DFT results

At the r2SCAN level, B2 CoTi in Pm-3m shows a DOS within ~0.2 eV of EF of 0.603 states/eV per atom, an average vF of 4.201 10⁵ m/s, a spin polarization near the Fermi level of 64.73 % and a maximum atom-resolved spin moment of 1.352 μB.